{"formula": "RbPd(SO4)2", "sg": "P-1", "xc": "r2SCAN meta-GGA", "electron effective mass m_n* (density of states) [m_0]": 4.9, "conduction band effective density of states N_c at 300 K [cm⁻³]": 2.7e+20, "gap to the next-higher conduction band in the same spin channel [eV]": 2.24, "energy distance to the bottom of the conduction band of opposite spin [eV]": 2.18, "effective mass of holes [m_0]": 6.0, "m_dh* [m_0]": 8.3}
{"formula": "Br₂GdO₂Sb", "sg": "P4mm, tetragonal", "xc": "r²SCAN+rVV10", "electron effective mass m_n* (density of states) [m_0]": 0.31, "conduction band effective density of states N_c at 300 K [cm⁻³]": 4.3e+18, "gap to the next-higher conduction band in the same spin channel [eV]": 1.00, "effective mass of holes [m_0]": 1.3, "m_dh* [m_0]": 4.9, "N_v at 300 K [cm⁻³]": 2.8e+20}
{"formula": "cesium rubidium neptunium bromide Cs₂RbNpBr₆", "sg": "P2₁/c, monoclinic", "xc": "r²SCAN+rVV10", "electron effective mass m_n* (density of states) [m_0]": 17, "conduction band effective density of states N_c at 300 K [cm⁻³]": 1.8e+21, "gap to the next-higher conduction band in the same spin channel [eV]": 0.00, "energy distance to the bottom of the conduction band of opposite spin [eV]": 0.78, "m_dh* [m_0]": 13, "N_v at 300 K [cm⁻³]": 1.2e+21}
{"formula": "lanthanum praseodymium chromium oxide LaPrCr₂O₈", "sg": "I-4m2, tetragonal", "xc": "r²SCAN+U", "electron effective mass m_n* (density of states) [m_0]": 7.9, "conduction band effective density of states N_c at 300 K [cm⁻³]": 5.6e+20, "gap to the next-higher conduction band in the same spin channel [eV]": 0.79, "energy distance to the bottom of the conduction band of opposite spin [eV]": 0.02, "effective mass of holes [m_0]": 4.6, "m_dh* [m_0]": 3.1}
{"formula": "cesium sodium ruthenium chloride CsNaRuCl₆", "sg": "C2, monoclinic", "xc": "r²SCAN+rVV10", "electron effective mass m_n* (density of states) [m_0]": 18, "conduction band effective density of states N_c at 300 K [cm⁻³]": 1.9e+21, "gap to the next-higher conduction band in the same spin channel [eV]": 0.00, "effective mass of holes [m_0]": 9.1, "m_dh* [m_0]": 7.9, "N_v at 300 K [cm⁻³]": 5.6e+20}
{"formula": "C13H18N2O4", "sg": "Cc", "xc": "r²SCAN+rVV10", "electron effective mass m_n* (density of states) [m_0]": 11, "conduction band effective density of states N_c at 300 K [cm⁻³]": 8.8e+20, "gap to the next-higher conduction band [eV]": 0.00, "effective mass of holes [m_0]": 36, "m_dh* [m_0]": 17, "N_v at 300 K [cm⁻³]": 1.8e+21}
{"formula": "CeCu₂GdO₂Te₂", "sg": "P4mm, tetragonal", "xc": "r2SCAN meta-GGA", "electron effective mass m_n* (density of states) [m_0]": 2.6, "conduction band effective density of states N_c at 300 K [cm⁻³]": 1e+20, "gap to the next-higher conduction band in the same spin channel [eV]": 0.23, "m_dh* [m_0]": 27, "N_v at 300 K [cm⁻³]": 3.5e+21, "energy separation to the next valence band of the same spin [eV]": 0.44}
{"formula": "AsS₃Te", "sg": "P2₁/c, monoclinic", "xc": "r²SCAN+rVV10", "electron effective mass m_n* (density of states) [m_0]": 0.51, "conduction band effective density of states N_c at 300 K [cm⁻³]": 9.2e+18, "gap to the next-higher conduction band [eV]": 0.21, "effective mass of holes [m_0]": 0.45, "m_dh* [m_0]": 0.50, "N_v at 300 K [cm⁻³]": 8.9e+18}